Simulation summary

According to r2SCAN+rVV10, InGa<sub>2</sub>Sb<sub>3</sub> (space group Cc) has an average Bader volume per In atom of 26.9 Å3, an average Bader volume per Ga atom of 20.8 Å3 and an average Bader volume per Sb atom of 37.9 Å3.
According to r2SCAN meta-GGA, GaGeV<sub>8</sub>S<sub>16</sub> (space group P-4m2) has a bulk elastic modulus of 72 GPa.